Simulation summary

* AuSbTe(110) surface (space group C2/c, no. 15), 12.6-Å-thick slab: PBEsol EA 4.48 eV
* CuNa₂CsS₂(100) surface (space group I4/mmm, no. 139), 4.9-Å-thick slab: PBEsol EA 1.76 eV
* ZnAs₂(001) surface (space group P4₃2₁2, no. 96), 4.8-Å-thick slab: PBEsol EA 3.65 eV
* ZrF₄ (space group Ccce, no. 68), two-dimensional crystal, 3 ML: r2SCAN+D3(BJ) EA 4.08 eV
* RuI₃, two-dimensional crystal: HSE12 (remark: doubtful) EA 4.76 eV
* AgNa₄I₅(11-20) surface (space group R-3m, no. 166), 8.9-Å-thick slab: HSE06 EA 2.35 eV
* orthorhombic KCNS(010) surface, 9.9-Å-thick slab: vdW-DF-C09 EA 1.57 eV
* In2Ga3N3As2 (space group Cm), (010) surface, 7.2 Å film: LDA EA 4.44 eV
* Cu₂Ba₂O₃, (100) slab, slab thickness of about 13 Å, indexed in the ordered cell, Ba atoms nearest the surface replaced with Ca: HSE06 EA 1.99 eV
* TiAg₂MgSe₄(100) surface (space group I-4, no. 82), 11.8-Å-thick slab: PBEsol EA 4.67 eV
* CrRaS₂, (001) slab, slab thickness of about 9 Å, indexed in the ordered cell, S atoms nearest the surface replaced with Te: HSE06 (remark: doubtful) EA 4.09 eV
* zincblende BAs(110) surface, 6.8-Å-thick slab: HSE06@PBE EA 4.39 eV
* Bi₂Sc₂Sb₂Te₉, neutral Sb-on-Sc antisite (SbSc) (site 1 of 2) in a sheet, 30 atoms per supercell: LDA (remark: doubtful) EA 4.53 eV
* ZnBaO₂(100) surface (space group Pnma, no. 62), 9.0-Å-thick slab: PBEsol+D3(BJ) EA 0.84 eV
* SnPbSe₂(11-20) surface (space group R-3m, no. 166), 8.5-Å-thick slab: optB88-vdW EA 3.78 eV
* MgS₂(001) surface (space group Pa-3, no. 205), 15.2-Å-thick slab: PBEsol EA 3.33 eV